Calculated properties

HfTaS2Te2 (space group P3m1), neutral Hf-on-Ta antisite, 24-atom cell; rVV10; density of states within about 0.4 eV of the Fermi level 0.453 states/eV per atom
tetragonal Ag3TiZn12 (space group P4/mmm), Cd dopant on an Ag site (Cd_Ag) (site 1 of 2), 1 out of 6; SG4; density of states within about 0.4 eV of the Fermi level 0.318 states/eV per atom
RhPtSi (space group F-43m), Au substituting for Pt, 1 in 8; DFT-r2SCAN; density of states within about 0.4 eV of the Fermi level 0.294 states/eV per atom
rock-salt ScS (space group Fm-3m), B substituting for S, 12.5% B; WC; density of states within about 0.4 eV of the Fermi level 0.390 states/eV per atom
tetragonal CuGa4Pt3Y2 (space group P-4m2); r²SCAN+SOC; density of states within about 0.4 eV of the Fermi level 0.490 states/eV per atom
monoclinic PdSn4 (space group C2/m), Sb dopant on a Sn site (Sb_Sn) (site 3 of 3), 1 out of 24; optB88-vdW; density of states within about 0.4 eV of the Fermi level 0.458 states/eV per atom
monoclinic PSiTe2Y4 (space group P2/m), neutral missing Te atom (v_Te) (site 1 of 2), periodic cell with 32 atoms; r²SCAN+SOC; density of states within about 0.4 eV of the Fermi level 0.344 states/eV per atom
hexagonal Ge3NZr5 (space group P63/mcm), Hf dopant on a Zr site (Hf_Zr) (8-fold site), x_Hf = 3.33%; MS0; density of states within about 0.4 eV of the Fermi level 0.424 states/eV per atom
Ba4Cu3 (space group C2/m); r²SCAN+SOC; density of states within about 0.4 eV of the Fermi level 0.826 states/eV per atom
delta′-dititanium nitride, Nb dopant on a Ti site (Nb_Ti), x_Nb = 12.5%; DFT (LDA); density of states within about 0.4 eV of the Fermi level 0.503 states/eV per atom
cubic AlNi4U (space group F-43m), neutral antisite Ni on the Al sublattice (Ni_Al), periodic cell with 24 atoms; mBEEF; density of states within about 0.4 eV of the Fermi level 1.414 states/eV per atom
hexagonal CN2Nb2W (space group P-6m2); DFT-PBEsol; density of states within about 0.4 eV of the Fermi level 0.256 states/eV per atom
monoclinic Sb3Te4Y8 (space group C2/m), As dopant on a Sb site (As_Sb) (site 1 of 2), 1 out of 6; DFT-HSE06; density of states within about 0.4 eV of the Fermi level 0.400 states/eV per atom
tetragonal S4V5 (space group I4/m), Pd dopant on a vanadium site (Pd_V) (7-fold site), 1 out of 15; DFT-HSE06 (remark: doubtful: the average over energy may be far from the value at the Fermi level itself, and can even change the other way); density of states within about 0.4 eV of the Fermi level 0.376 states/eV per atom
InCuGa2O4 (space group C2/m), neutral Ga-on-Cu antisite, 32-atom cell; DFT-HSE06; density of states within about 0.4 eV of the Fermi level 0.114 states/eV per atom
rhombohedral BaRh2Sb (space group R-3m); DFT-PBEsol; density of states within about 0.4 eV of the Fermi level 0.511 states/eV per atom
orthorhombic copper germanium selenide, Zn dopant on a Cu site (Zn_Cu), x_Zn = 25%; DFT-HSE06; density of states within about 0.4 eV of the Fermi level 0.092 states/eV per atom
monoclinic Bi2Sc3Se (space group C2/m), neutral missing Bi atom (v_Bi) (site 2 of 3), periodic cell with 36 atoms; DFT-HSE06; density of states within about 0.4 eV of the Fermi level 0.380 states/eV per atom
NbMoS2Se2 (space group P-6m2), In substituting for Mo, 1 in 4; DFT (LDA) (remark: doubtful: the cells may differ in a second way, such as a distortion that only some of them made, so their differences needn't come from the stated change); density of states within about 0.4 eV of the Fermi level 0.679 states/eV per atom
trigonal Al2O9SnSr3 (space group P-3m1); r²SCAN-L; density of states within about 0.4 eV of the Fermi level 0.585 states/eV per atom
tetragonal AuZr (space group P4/mmm), Li dopant on an Au site (Li_Au), 1 out of 16; HISS (remark: doubtful: it relaxed to a cell whose proportions differ from the given one's by over 8%); density of states within about 0.4 eV of the Fermi level 0.819 states/eV per atom
monoclinic AuS2Sc4Se (space group P2/m), neutral antisite Se on the S sublattice (Se_S) (site 1 of 2), periodic cell with 32 atoms; DFT-HSE06; density of states within about 0.4 eV of the Fermi level 0.444 states/eV per atom
tetragonal Cu4GeLa2Sb3 (space group P-4m2); rev-vdW-DF2; density of states within about 0.4 eV of the Fermi level 0.234 states/eV per atom
monoclinic CHfN2Nb3 (space group C2); HSE03; density of states within about 0.4 eV of the Fermi level 0.338 states/eV per atom